Calculated properties

compound, symmetry, system, functional, V/N [Å³ per atom]
ZnAl2ZrN4, Pm, -, MACE-MPA-0 (machine-learned potential), 12.3
Co6 Nb1 W1, "P6̄m2, no. 187", under an applied pressure of 20 GPa, CHGNet 0.3.0 (machine-learned potential), 10.9
ordered Zr₀.₂₅Ti₀.₇₅O₂, "P1, no. 1", -, DFT-PBE, 12.5
Bi2 Ga2 In1 P1, "I4̄m2, no. 119", "biaxial ε∥ = -1.5%, (001) plane", DFT-PBEsol, 28.8
Hf2 La1 Rb1 S6, "P4/mmm, no. 123", -, SevenNet-l3i5 (machine-learned potential), 24.4
Au2 Mn1 Ni2 Sr1, "Pnma, no. 62", -, DFT-PBE, 19.1
Ba2SrZr2Nb2O12, R-3m, -, SevenNet-0+D3(BJ) (machine-learned potential), 14.7
SrHfSb2Te2, P4mm, -, PET-OMat-S (machine-learned potential), 29.1
B5 P3 Sb2, "R3m, no. 160", -, SCAN, 14.1
Al1 La3 O9 Ti2, "P3̄m1, no. 164", -, DFT-PBE, 12.0
ordered InP₀.₂₅As₀.₇₅, "Amm2, no. 38", -, GFN1-xTB (tight binding), 27.7
Ge1 Si1 Ta1 Ti1, "Pmm2, no. 25", "biaxial ε∥ = -0.8%, (010) plane", DFT-PBEsol, 15.4